trigonal AlAsO4 in P3_121, #152, biaxially strained by +1.5% in the (0001) plane, cell otherwise fixed by r2SCAN => energy relative to the unstrained cell 1.413 meV/atom, mean in-plane stress, positive in tension 1.064 GPa
orthorhombic LaYCo in Immm, #71, +1.6% [100] uniaxial strain by PET-OMat-S (machine-learned potential) => energy relative to the unstrained cell 1.364 meV/atom, uniaxial stress, positive in tension 1.013 GPa
SiGe in P-6m2, -0.5% biaxial strain in the (0001) plane by LDA => energy relative to the unstrained cell 0.725 meV/atom, mean in-plane stress, positive in tension -1.081 GPa
2H delafossite CuAlO2, biaxially strained by +2% in the (11-20) plane, cell otherwise fixed by PET-OMat-S (machine-learned potential) => energy relative to the unstrained cell 11.65 meV/atom, mean in-plane stress, positive in tension 8.653 GPa